Calculated properties

Q: What does r2SCAN+rVV10 give for the reaction In(CH3)3(g) + H* → In(CH3)2* + CH4(g) (exchange with a surface group; the molecule's C atom bonds to the surface group's H atom, and the rest of the molecule stays on the surface) at a surface N atom on InN(0001̄) surface with hydrogen adatoms (0.75 ML H coverage, 1.30 nm² surface cell)?
A: The q_B(reacting N, TS) is -1.48 e, the q_B(reacting H, TS) is 0.35 e, the q_B(reacting In, TS) is 1.35 e and the q_B(reacting C, TS) is -0.37 e.